Crystal & Space group & Case & Method & Remark & Result \\
\hline
ordered Sc$_{0.125}$Al$_{0.875}$N & Cm & La$_{\mathrm{Al}}$ center, ordered compound, not a random alloy, Wyckoff site 2a, 4 × N at d$_{avg}$ = 1.91 Å & r²SCAN with HSE06 band edges & less sure for a partly filled d or f shell; a charge may not be stable; the host's gap may be too narrow & acceptor level (0/−1) above E$_{v}$ 5.28 eV; acceptor level (0/−1) below E$_{c}$ 0.06 eV \\
amorphous SiO2 with 1.4 free OH per nm² & - & etch step (*O)2SiF2 + HF(g) + HF(g) → (*O)SiF3 + *OH + HF(g) (HF breaking the Si-O back bond, with a second HF as the proton's relay; once the site has reacted with 1 HF), at the Si that starts bonded to F at 1.58, F at 1.58, O at 1.59 and O at 1.60 Å, whose 1.60 Å bond breaks, 1.45 nm² cell & transition-state theory on HSE06-D3(BJ)//r²SCAN+rVV10 with a ωB97M-V cluster correction & r2SCAN+rVV10 missed its lab check on barriers; a lower adsorbed state, with the proton already passed, may exist; one patch of a glass that a learned potential made; one site of one small amorphous model; the surface is metastable, as it has a lower form & decadic logarithm of the barrier-crossing rate constant in s⁻¹ from the adsorbed state at 25 °C 0.9; decadic logarithm of the barrier-crossing rate constant in s⁻¹ from the adsorbed state at 250 °C 5.4; decadic logarithm of the barrier-crossing rate constant in s⁻¹ from the adsorbed state at 600 °C 7.8 \\
ferroelectric orthorhombic HfO$_{2}$ & - & Lu$_{\mathrm{Hf}}$ center, M$_{tot}$ = 2 μ_B at q = +1, M$_{tot}$ = 1 μ_B at q = 0 & HSE & the same atoms are lower as another defect; such values missed their lab check & ħΩ (charge +1, +1/0 configuration coordinate) 25 meV; lattice relaxation energy in charge state 0, starting from the relaxed structure of charge state +1 1.32 eV; S (q = 0, from the q = +1 geometry) 40; ħΩ (charge 0, +1/0 configuration coordinate) 29 meV \\
beta-Ga$_{2}$O$_{3}$ & C2/m & V$_{\mathrm{Ga}}$ center, -1 charge state, S = 1, 4-fold coordinated Ga site, average Ga–O bond length 1.84 Å, near-C2h symmetry & r²SCAN on HSE06 geometries & - & total spin population on the Ga atoms -0.04 electrons; total spin population on the O atoms 2.04 electrons \\
HCl_ads → Cl_ads + H_ads on CoSi(100), Co/Si-terminated & - & - & harmonic transition-state theory on r²SCAN+rVV10//rev-vdW-DF2 & the same calculation in rev-vdW-DF2 missed its lab check on barriers; the slab's lower magnetic state isn't used & log10 k$_{f}$(200 °C) in s⁻¹ 12.7; log10 k$_{f}$(300 °C) in s⁻¹ 12.7; log10 k$_{f}$(400 °C) in s⁻¹ 12.7; log10(k$_{rev}$/s⁻¹) at 300 °C, per site at unit coverages 4.8; log10 of the reaction probability per incident gas molecule at 300 °C 0.0 \\
splitting of surface-bound SiH$_{2}$SiH$_{2}$ into 2 surface-bound SiH$_{2}$ fragments on silicon-terminated CoSi$_{2}$(111) & - & - & rev-vdW-DF2 & not checked against measurements; a bond is so stretched that an adsorbate may be little more than its pieces & reaction energy E$_{rxn}$, non-interacting separate adsorbates -0.06 eV \\
CH$_{3}$C(O)CHC(CH$_{2}$)O/Mo(111) & - & - & RPBE//rev-vdW-DF2 & the same calculation in rev-vdW-DF2 missed its lab check & formation energy relative to CH$_{4}$(g), H$_{2}$O(g) and H$_{2}$(g) 4.96 eV \\
NbO(OH)2–ONbO(OH)2 molecule in water & - & before the bond indicated by the dash is attacked & B3LYP-D4/C-PCM & - & Nb–O distance to the leaving group 1.918 Å \\
InAgLi$_{2}$ & F$\bar{4}$3m & r²SCAN geometry & HSE & - & mean Fermi velocity v$_{F}$ 12.3 ×10⁵ m/s \\
the W2N (fcc metal with ordered N in half of its octahedral holes)(001) / fcc Rh(111) junction & - & listed from the bottom up, matched at 5:15 surface cells, strained by up to 1.5%, each crystal's close-packed rows turned from the last one's by 4° & r²SCAN & an idealized interface & interlayer spacing (between the lower W2N and the upper Rh) 2.31 Å; minimum N–Rh separation between the underlying W$_{2}$N and the overlying Rh 2.60 Å; minimum W–Rh separation between the underlying W$_{2}$N and the overlying Rh 2.37 Å \\
W(110) (clean surface) & - & N atom (in NH; bonded to H, and to 3 W of the surface) of reacted NH2 (split into NH (on W) and H (on W)), adsorbed at an areal density of 0.88/nm² & r²SCAN ΔSCF on r²SCAN+rVV10 geometries & not checked against measurements; other products may be lower & N 1s binding energy shift relative to N bonded to 3 H in gas-phase NH$_{3}$, with the work function of the adsorbate-free surface added -3.17 eV; initial-state component of the N 1s XPS chemical shift with respect to N coordinated by 3 H in gaseous NH$_{3}$, after addition of the adsorbate-free substrate's work function 1.89 eV; final-state (FS) term of the N 1s CLS (ref. N bound to 3 H in NH$_{3}$ gas, adsorbate-free surface WF added) -5.06 eV \\
bare Ru(0001) slab & - & isopropoxodimethylaluminium adsorbed on a full inhibitor layer of (dimethylamino)trimethylsilane (bound by SiMe3(NMe2) → SiC5H14N* + ½ H2; 1.9 per nm²), less one molecule per cell,, lateral cell area 1.57 nm², under 10 Pa of gas & transition-state theory on optB88-vdW//r²SCAN+rVV10 & not checked against measurements; with estimated vibrations & lg θ$_{eq}$ for molecular adsorption at 250 °C, with no reactions considered 0.0 \\
(3 NH$_{2}$ + 1 NH$_{3}$) per 4 top Al atoms on AlN(0001) & - & tris(acetylacetonato)ruthenium adsorbed, lateral cell area 1.00 nm², under 10 Pa of gas & transition-state theory on HSE06-D3(BJ)//r²SCAN+rVV10 & not checked against measurements; crowded by its periodic images; the polar slab has an unscreened field & lg θ$_{eq}$ for molecular adsorption at 250 °C, with no reactions considered -8.3 \\
electron-impact cracking of VO(NH$_{2}$)$_{2}$ gas to VO(NH$_{2}$)⁺ + NH$_{2}$ + 2e⁻ & - & - & CCSD(T)//ωB97X-D3(BJ) & not checked against measurements; some of this molecule's thresholds have a large triples correction & 0 K thermochemical threshold energy 11.58 eV \\
Rh & Fm$\bar{3}$m & freestanding (111) thin film (t = 0.66 nm), 3-atomic-layer slab, ordered H adsorption on the top side at a coverage of 8 × 10¹⁴ atoms/cm² & r²SCAN & magnetic here, unlike the bulk, perhaps spuriously & optimized spacing between layers 1 and 2, counted from the top surface 2.186 Å; optimized spacing between layers 2 and 3, counted from the top surface 2.158 Å \\
amorphous InGaZnO$_{4}$ generated with a cooling rate of 3 K/ps & - & In atom (bonded to 6 O; 2.45 Å from the defect) at interstitial H (charge -1; as a hydroxyl; nearest metals In at 2.5 Å, In at 2.5 Å, In at 2.7 Å, Zn at 2.8 Å and Zn at 2.8 Å) & HSE06 on r²SCAN geometries & such values missed their lab check, which had only other elements; a learned potential made the glass; it may ionize in a larger cell; metals trap two of the electrons, and in HSE06 such forms are almost never as stable as charge +1; includes a lasting rearrangement of the glass; the sign means little, as η is near 1 & quadrupole coupling constant C_Q of ¹¹⁵In 193 MHz \\
reaction Mo(CH3NCH2)(N(CH3)2)* → Mo(N(CH3)2)* + CH3NCH2* on Si-terminated Mo3Si(110) & - & - & RPBE//rev-vdW-DF2 & - & transition-state energy relative to the adsorbed reactant 0.97 eV \\
bare Cu(111) & - & Si atom (bonded to 2 H, and to 2 Cu of the surface) of intact adsorbed SiH2I2, coverage 1.14 per nm² & r²SCAN+rVV10 & partly dissociated, with a bond stretched by over 18%; at best metastable, as a reacted form is lower & d_Si-H 1.49 Å; d$_{min}$(Si_ads–Cu_surf) 2.37 Å; d$_{max}$(Si–Cu_surf) 2.38 Å; perpendicular height above the outermost heavy atom of the adsorbate-free substrate 2.1 Å \\
reaction Ti(CH2)* → Ti* + CH2* on Al-terminated γ-TiAl(110) & - & - & harmonic transition-state theory on r²SCAN+rVV10//rev-vdW-DF2 & the same calculation in rev-vdW-DF2 missed its lab check on barriers; the energy of spin polarization is rev-vdW-DF2's; the saddle has no imaginary mode on a rigid slab; the barrier may be too low, as DFT didn't follow the whole path; the slab's lower magnetic state isn't used & log10(k$_{rev}$/s⁻¹) at 300 °C, per site at unit coverages 6.9 \\
AlIr$_{5}$Mg$_{2}$B$_{2}$ & P4/mbm & r²SCAN geometry & r²SCAN+SOC + Boltzmann transport with a constant mean free path & the same calculation in r2SCAN missed its lab check; so anisotropic that a polycrystal's value can lie far from the mean & apparent carrier concentration from the magnitude of the mean Hall coefficient at 295 K 2.31 ×10²² cm⁻³; Hall mobility per nm of mean free path at 295 K 1.49 cm²/Vs \\
m-ZrO$_{2}$ & - & V$_{\mathrm{O}}$–V$_{\mathrm{O}}$ pair, charge +1, spin 1/2, on the O site with 4 Zr at a mean 2.21 Å and the O site with 3 Zr at a mean 2.09 Å, about C1 symmetry, nucleus: Zr with 6 O at 2.05 to 2.18 Å, 4.14 Å from the atom with the most spin & PBEsol on HSE06 geometries & hardly checked against measurements for such a metal; the orbital term is left out, and may be large; the isotropic part lacks core polarization & anisotropic component (A∥ − A$_{iso}$)/2 of the ⁹¹Zr hyperfine tensor -9.04 MHz \\
Ta(CH$_{3}$CH(CH$_{2}$)CH$_{3}$)Br$_{4}$/Al$_{3}$Ta(110) (Al-terminated) & - & - & r²SCAN+rVV10//rev-vdW-DF2 & the same calculation in rev-vdW-DF2 missed its lab check & formation energy ΔE$_{f}$ with respect to solid tantalum and gaseous HBr, CH$_{4}$ and H$_{2}$ -2.68 eV \\
gaseous BI & - & name: boron monoiodide & binary-encounter-Bethe (BEB) theory on Hartree-Fock orbitals with an ωB97M-V threshold & not checked against measurements & total electron-impact ionization cross section Q$_{ion}$(70 eV) 7.19 Å²; total electron-impact ionization cross section Q$_{ion}$(100 eV) 6.57 Å²; total electron-impact ionization cross section Q$_{ion}$(200 eV) 4.76 Å²; total electron-impact ionization cross section Q$_{ion}$(500 eV) 2.61 Å²; total electron-impact ionization cross section Q$_{ion}$(1000 eV) 1.54 Å² \\
NiScGe & Pnma & relaxed using the r2SCAN functional, b the shortest axis and c the longest & HSE06 + Boltzmann transport with a constant mean free path & the same calculation in r2SCAN missed its lab check; so anisotropic that a polycrystal's value can lie far from the mean & ordinary R$_{H}$ (B ∥ a, B → 0, 295 K) 3.62 ×10⁻¹⁰ m³/C; ordinary low-field Hall coefficient R$_{H}$ for B ∥ b at 295 K (negative for electrons) 2.68 ×10⁻¹⁰ m³/C; 295 K low-field ordinary Hall coefficient (B along c, electrons negative, holes positive) 1.72 ×10⁻¹⁰ m³/C; ordinary Hall coefficient R$_{0}$ in the weak-field limit at 295 K, averaged over directions (negative for electron-like carriers) 2.67 ×10⁻¹⁰ m³/C \\
diamond cubic Si & Fd-3m & Ge on Si's site next to interstitial N, charge 0, spin 1/2, about Cs symmetry, nucleus: N with 3 Si at 1.73 to 1.77 Å, part of the defect, 1.73 Å from the atom with the most spin & DD-PBE0 on HSE06 geometries & - & quadrupolar coupling constant C$_{Q}$ for nitrogen-14 -2.40 MHz; Voronoi spin population of the atom 0.018 electrons \\
reaction of [Cd(H$_{2}$O)$_{7}$]²⁺ with C$_{2}$H$_{8}$N$_{2}$ in water to give [Cd(C$_{2}$H$_{8}$N$_{2}$)(H$_{2}$O)$_{4}$]²⁺ and 3 H$_{2}$O & - & ligand, in any protonation state: ethylenediamine & ωB97M-V/SMD//B3LYP-D4 with no outer waters & this method missed its lab check; the method's mean absolute error on like measurements is 8.1 log units & log10 of the association constant at 25 °C 11.8; standard Gibbs free energy change for the reaction at 25 °C -67.6 kJ mol⁻¹ \\
wurtzite ZnO & P6$_{3}$mc & N$_{\mathrm{O}}$ center, charge +2, spin 1/2, about Cs symmetry, nucleus: Zn with 2 O at 1.91 Å, 1 N at 1.93 Å and 2 Zn at 2.75 Å, 1.93 Å from the atom with the most spin & HSE & this charge is never the stable one; the isotropic part lacks core polarization & principal component of A(⁶⁷Zn) with the smallest absolute value -18.5 MHz; zinc-67 hyperfine interaction along the principal axis of intermediate coupling strength -19.1 MHz; zinc-67 hyperfine interaction along the principal axis of strongest coupling -21.6 MHz \\
C_Ir defect 0.8 Å beneath the Si-terminated (011) surface of IrSi & - & axis convention b < a < c, C relaxes away from the substitutional site & RPBE on rescaled rev-vdW-DF2 geometries & the same calculation in rev-vdW-DF2 missed its lab check on pure metals & ΔE for host + CH$_{4}$(g) → host with C in place of one Ir + 2 H$_{2}$(g) + Ir(s) 4.34 eV \\
amorphous Ga-Zn oxide (Ga:Zn = 1:5) & - & O atom (bonded to 3 Zn; 2.77 Å from the defect) at interstitial H (charge +1; as a hydroxyl; nearest metals Zn at 2.3 Å, Zn at 2.4 Å, Zn at 2.5 Å, Zn at 2.7 Å and Zn at 3.0 Å) & r²SCAN & such values missed their lab check; a learned potential made the glass & nuclear quadrupole coupling constant C_Q of ¹⁷O 2.91 MHz; quadrupolar asymmetry 0.15 \\
gaseous SiCl(NMe2)2 & - & name: chlorobis(dimethylamido)silicon & ωB97M-V without VV10//ωB97X-D3(BJ) & - & permanent electric dipole moment 2.49 D \\
AgScGe & P$\bar{6}$2m & r²SCAN geometry & LAK + Boltzmann transport with a constant mean free path & the same calculation in r2SCAN missed its lab check; the mean Hall coefficient's sign depends on the scattering that is assumed; so anisotropic that a polycrystal's value can lie far from the mean & ordinary R$_{H}$ (B ∥ a, B → 0, 295 K) -43.1 ×10⁻¹⁰ m³/C; 295 K low-field ordinary Hall coefficient (B along c, electrons negative, holes positive) 64.1 ×10⁻¹⁰ m³/C; ordinary Hall coefficient R$_{0}$ in the weak-field limit at 295 K, averaged over directions (negative for electron-like carriers) -7.38 ×10⁻¹⁰ m³/C \\
Ti(OiPr)4 adsorbed on bare cubic TaN(100), distorted & - & undissociated, 0.65 molecules/nm² & rev-vdW-DF2 & the thin slab distorts; the surface is metastable, as it has a lower form & min. d(Ti–N), adsorbate Ti to surface N 2.00 Å \\